Calculated properties

Within PET-MAD-S 1.6 (machine-learned potential), Hf4AuZnN2 (space group P-6m2) is found to have an atomic volume of 16 A^3/atom.

Ti3Ga (space group Cmcm) (using the Ti3Si cell parameters) was studied in HSE06 (remark: doubtful: the average over energy may be far from the value at the Fermi level itself, and can even change the other way), where its DOS near EF (about ±0.2 eV) equals 0.358 states/eV per atom.

Within TM, Zr4C3O (space group Pm-3m) (remark: doubtful: the cell and its end members may not have kept one structure) is found to have a mixing energy relative to ZrC and ZrO in the Fm-3m structure of -120.9 meV/atom.

CrB-type YSi (space group Cmcm) (+1.5% biaxial strain in the (100) plane) was studied in r2SCAN, where its min. optical phonon freq. at Γ (imag. as negative) equals 150.4 cm^-1.

BaYZn3Ag (space group Cc) was studied in PBEsol, where its DOS near EF (about ±0.4 eV) equals 0.746 states/eV per atom, its frequency of the highest optical mode at Γ in the computed cell equals 179.6 cm^-1 and its mixing energy relative to BaYZn4 and BaYAg4 in the Immm structure equals -2.487 meV/atom.

Cs2MoCl5 (space group P4/mmm) was studied in HISS (remark: not the ground state), where its Voigt–Reuss–Hill shear modulus equals 7.72 GPa, its polycrystalline Young's modulus (Hill) equals 19.19 GPa, its stiffness matrix element C11 equals 18.65 GPa, its stiffness matrix element C12 equals 2.49 GPa, its stiffness matrix element C13 equals 6.13 GPa and its stiffness matrix element C33 equals 65.36 GPa.

B4P3Sb (space group Amm2) (-0.75% uniaxial strain along [100]) was studied in r2SCAN, where its maximum distance from B to its first-shell neighbors equals 2.188 Å and its strain averaged over the two transverse directions equals 0.089 %.

Sr4O3 (space group P-43m) (using the Ba4O3 cell parameters) was studied in r2SCAN, where its mean NN distance equals 2.559 Å and its mean Sr-site bond distance (CN = 3) equals 2.559 Å.

Within PBEsol, PbSi7C2Ge6 (space group Imm2) (uniaxially strained by +1.6% along [001], zero transverse strain) (remark: without LO-TO splitting) is found to have a highest optical phonon frequency at Γ of 615 cm^-1.

Au2AgIn2Sn (space group P-4m2) ((001) in-plane biaxial strain of -0.75%) was studied in r²SCAN+SOC (remark: doubtful), where its energy relative to the unstrained structure equals 0.264 meV/atom.

Within vdW-DF2, ordered KYSe0.5S1.5 (space group Cm) is found to have a mixing energy relative to KYS2 and KYSe2 in the P-3m1 structure of 5.022 meV/atom.

SrPtGe3 (space group I4mm) (uniaxial strain ∥ [001]: +1.2%) was studied in PET-MAD-S 1.6 (machine-learned potential) (remark: without LO-TO splitting), where its highest optical phonon frequency at Γ equals 213 cm^-1.

Within BEEF-vdW, K2BaO2 (space group P-3m1) (remark: doubtful) is found to have a hole effective mass mh* harmonically averaged over directions of 5.736 m₀.

TiMn2Ga (space group Fm-3m) ((001) in-plane biaxial strain of -2.4%) was studied in PBEsol, where its total magnetic moment per atom equals 0.7 Bohr magnetons per atom.

Within LDA, SrAuP (space group Cmcm) is found to have an atomic volume of 22 A^3/atom.

Ni2TiAl (space group Fm-3m) was studied in HSE06, where its min. optical phonon freq. at Γ (imag. as negative) equals 72.62 cm^-1.

Cd2Zn4S3Se3 (space group P3m1) ((10-10) plane strained biaxially by +1%, remaining dimensions unchanged) was studied in PBEsol, where its min. optical phonon freq. at Γ (imag. as negative) equals 28.02 cm^-1.

Ag2AlSn (space group P4/mmm) was studied in PBEsol, where its DOS near EF (about ±0.2 eV) equals 0.315 states/eV per atom, its stiffness matrix element C11 equals 123.3 GPa, its stiffness matrix element C12 equals 67.91 GPa, its stiffness matrix element C13 equals 69.58 GPa, its stiffness matrix element C33 equals 126.9 GPa and its stiffness matrix element C44 equals -6.42 GPa.

rock-salt ZrC was studied in CHGNet 0.3.0 (machine-learned potential) (remark: without LO-TO splitting), where its highest optical phonon frequency at Γ equals 349 cm^-1. Measurements on ZrC (Fm-3m) find a zone-centre TO phonon of 13 THz, or 434 cm⁻¹ (zone-centre optical mode, TO and LO not distinguished).

rock-salt CaO (at p = 12 GPa) was studied in HSE06, where its calculated band gap Eg equals 5.3 eV. Measurements on CaO (Fm-3m) at ambient pressure find a band gap of 7.03 eV.

Cd2SnS2Te (space group P3m1) was studied in PBEsol, where its hole effective mass mh* harmonically averaged over directions equals 0.282 m₀.

Within r²SCAN50, ordered Ga0.5Al0.5As0.5Sb0.5 (space group Pmm2) is found to have a calculated band gap Eg of 2.9 eV.

AgGaGeSe4 (space group I-4) was studied in r2SCAN, where its n_avg (long-wavelength limit, mean over directions) equals 2.748.

Within MACE-MPA-0 (machine-learned potential), Ag2ZnSiS2TeSe (space group P1) is found to have a Voigt–Reuss–Hill shear modulus of 15.44 GPa, a polycrystalline Young's modulus (Hill) of 41.75 GPa, a frequency of the highest optical mode at Γ in the computed cell of 438.6 cm^-1, a mixing energy relative to Ag2ZnSiS2Te2 and Ag2ZnSiS2Se2 in the C2 structure of 3.370 meV/atom, a Voigt-Reuss-Hill Poisson ratio ν_VRH of 0.352 and a polycrystalline longitudinal elastic wave velocity vl of 3.703 km/s.

Within rSCAN, YScAu2Ge2 (space group P3m1) (remark: doubtful: the average over energy may be far from the value at the Fermi level itself, and can even change the other way) is found to have a DOS near EF (about ±0.2 eV) of 0.318 states/eV per atom.

Within optB86b-vdW, Ba2CN2BrI (space group Cm) is found to have a calculated band gap Eg of 3.9 eV.

Pd3Au (space group I4/mmm) (at p = 4 GPa) was studied in PBEsol, where its atomic volume equals 15 A^3/atom.

Within PBEsol, AlB2N3 (space group Cmc21) (at p = 8 GPa) is found to have a min. optical phonon freq. at Γ (imag. as negative) of 202.5 cm^-1, a mean phonon thermal conductivity κph at a temperature of 300 K of 131.6 W/m·K and a lattice thermal conductivity (κxx + κyy + κzz)/3 at 300 K with one isotope per element of 137.9 W/m·K.

YRhNi (space group Imma) was studied in PBEsol, where its atomic volume equals 16 A^3/atom.

Within SevenNet-0 (machine-learned potential), Zr3C (space group Immm) is found to have a min. optical phonon freq. at Γ (imag. as negative) of 117.1 cm^-1.

SnGeBi2Te5 (space group R3m) (uniaxial strain ∥ [1-100]: +1.6%) was studied in rVV10, where its energy relative to the unstrained structure equals 1.185 meV/atom and its uniaxial stress (tension positive) equals 0.684 GPa.

Within DD-RSH-CAM, ordered LaSe0.25S0.75At (space group Cm) is found to have a calculated band gap Eg of 3.5 eV.